{"compound": "Ge4SSeTe2", "space_group": "No. 6", "system": "ultrathin sheet, 2-layer", "method": "HSE06@PBE", "remark": "doubtful", "electron affinity [eV]": 3.85}
{"compound": "rock-salt ScN", "space_group": "Fm-3m", "system": "(001) surface, 6.8 Å film", "method": "LAK", "ionization potential (IP) [eV]": 3.78}